DFT results

harmonic transition-state theory on r2SCAN+rVV10//rev-vdW-DF2 run on reaction Ti(N(CH3)2)(Cp)* → Ti(N(CH3)2)* + (Cp)* on Si-terminated TiSi(210) (axes b < c < a) (remark: the same calculation in rev-vdW-DF2 missed its lab check on barriers) finished: log10(k_1/s⁻¹), forward step, T = 200 °C = -10.2, log10(k_1/s⁻¹), forward step, T = 300 °C = -6.0, log10(k_1/s⁻¹), forward step, T = 400 °C = -3.1, log10 of the site-normalized backward rate constant in s⁻¹ at unit coverages, 300 °C = 6.1
harmonic transition-state theory on r2SCAN+rVV10//rev-vdW-DF2 run on surface reaction SiI(ads) → I(ads) + Si(ads) on Si-terminated t-MoSi2(112), t = tetragonal (remark: the same calculation in rev-vdW-DF2 missed its lab check on barriers; the surface itself rearranges) finished: log10(k_1/s⁻¹), forward step, T = 200 °C = 10.9, log10(k_1/s⁻¹), forward step, T = 300 °C = 11.1, log10(k_1/s⁻¹), forward step, T = 400 °C = 11.3